DFT-r2SCAN predicts that an O atom (bonded to 2 In, 1 Ga and 1 Zn; to 1 In, 1 Ga and 1 Zn without the defect; 2.64 Å from the defect) at an O vacancy holding one H (charge +1; as H on metal; the missing O was bonded to 2 In and 1 Ga; nearest metals Ga at 2.0 Å, In at 2.1 Å, In at 2.7 Å, Ga at 3.0 Å and Zn at 3.3 Å) in InGaZnO4 (amorphous, low density, 5.53 g/cm³) (remark: such values missed their lab check; a learned potential made the glass) has a C_Q (e²qQ/h) of ¹⁷O of -2.59 MHz and a η (EFG) of 0.13.

DFT-r2SCAN predicts that an O atom (bonded to 2 In and 2 Ga; 3.51 Å from the defect) at interstitial H (charge -1; as a hydroxyl; nearest metals In at 2.4 Å, In at 2.7 Å, In at 2.7 Å, In at 2.8 Å and In at 3.0 Å) in amorphous indium gallium oxide with an atomic In:Ga ratio of 1:2 (remark: such values missed their lab check; a learned potential made the glass; it may ionize in a larger cell; metals trap two of the electrons, and in HSE06 such forms are almost never as stable as charge +1; includes a lasting rearrangement of the glass) has a C_Q (e²qQ/h) of ¹⁷O of 1.67 MHz and a η (EFG) of 0.43.

DFT-r2SCAN predicts that an O atom (bonded to 4 Zn; 2.87 Å from the defect) at interstitial H (charge +1; as a hydroxyl; nearest metals Zn at 2.3 Å, Zn at 2.4 Å, Zn at 2.5 Å, Zn at 2.6 Å and Zn at 2.7 Å) in amorphous indium zinc oxide with an atomic In:Zn ratio of 1:3 (remark: such values missed their lab check; a learned potential made the glass) has a C_Q (e²qQ/h) of ¹⁷O of 1.46 MHz and a η (EFG) of 0.79.

HSE06 on r²SCAN geometries gives an O atom (bonded to 3 Ga; 2.83 Å from the defect) at an O vacancy holding one H (charge -1; as H on metal; the missing O was bonded to 1 Ga and 3 Zn; nearest metals Ga at 1.7 Å, Zn at 2.0 Å, Zn at 2.7 Å, Zn at 3.1 Å and Zn at 3.2 Å) in amorphous In-Ga-Zn oxide (In:Ga:Zn = 1:3:6) (remark: such values missed their lab check; a learned potential made the glass; it may ionize in a larger cell; metals trap two of the electrons, and in HSE06 such forms are almost never as stable as charge +1) a C_Q (e²qQ/h) of ¹⁷O of 5.57 MHz.

HSE06 on r²SCAN geometries gives an O atom (bonded to 2 In and 2 Zn at 1.96 to 2.13 Å) in amorphous phase of In-Ga-Zn-O with 3:1:2 cation stoichiometry (undefected host, quenched structure no. 4) (remark: such values missed their lab check; a learned potential made the glass) a C_Q (e²qQ/h) of ¹⁷O of 0.99 MHz.

LAK on r²SCAN geometries gives an O atom (bonded to 1 In and 2 Ga; 2.83 Å from the defect) at interstitial H (charge +1; as a hydroxyl; nearest metals Ga at 2.4 Å, In at 2.7 Å, Ga at 3.0 Å, Ga at 3.0 Å and In at 3.1 Å) in amorphous indium gallium oxide with an atomic In:Ga ratio of 1:1 (remark: such values missed their lab check; a learned potential made the glass) a C_Q (e²qQ/h) of ¹⁷O of 4.49 MHz.

DFT-r2SCAN gives an O atom (bonded to 1 In, 1 Ga and 1 Zn; to 2 In, 1 Ga and 1 Zn without the defect; 2.41 Å from the defect) at an O vacancy (charge +2; the missing O was bonded to 2 In and 1 Ga; nearest metals In at 2.2 Å, Ga at 2.5 Å, In at 2.5 Å, Zn at 3.4 Å and In at 3.9 Å) in amorphous In-Ga-Zn oxide (In:Ga:Zn = 1:1:2) (remark: such values missed their lab check; a learned potential made the glass; includes a lasting rearrangement of the glass) a C_Q (e²qQ/h) of ¹⁷O of 4.68 MHz and a η (EFG) of 0.07.

r²SCAN with semicore states gives an O atom (bonded to 3 Ga at 1.86 to 1.90 Å) (the 3rd highest in coupling of 3 such) in amorphous gallium zinc oxide with an atomic Ga:Zn ratio of 5:1 (undefected host, quenched structure no. 2) (remark: such values missed their lab check; a learned potential made the glass) a C_Q (e²qQ/h) of ¹⁷O of 4.61 MHz.

LAK on r²SCAN geometries gives an O atom (bonded to 3 In and 1 Ga at 1.94 to 2.34 Å) in amorphous In-Ga-Zn oxide (In:Ga:Zn = 2:2:1) (defect-free, quenched sample 7) (remark: such values missed their lab check; a learned potential made the glass) a C_Q (e²qQ/h) of ¹⁷O of -2.50 MHz.

HSE06 on r²SCAN geometries gives an O atom (bonded to 4 In at 2.16 to 2.34 Å) in amorphous indium gallium oxide with an atomic In:Ga ratio of 3:1 (undefected host, quenched structure no. 4) (remark: such values missed their lab check; a learned potential made the glass; the sign means little, as η is near 1) a C_Q (e²qQ/h) of ¹⁷O of 1.68 MHz.

HSE06 on r²SCAN geometries predicts that an O atom (bonded to 3 In and 1 Ga; 3.55 Å from the defect) at interstitial H (charge -1; as H on metal; nearest metals In at 1.8 Å, In at 1.9 Å, Ga at 3.1 Å, Ga at 3.3 Å and In at 3.3 Å) in amorphous phase of In-Ga-Zn-O with 10:1:1 cation stoichiometry (remark: such values missed their lab check; a learned potential made the glass; usually not the lowest form at this charge; includes a lasting rearrangement of the glass) has a C_Q (e²qQ/h) of ¹⁷O of -2.07 MHz.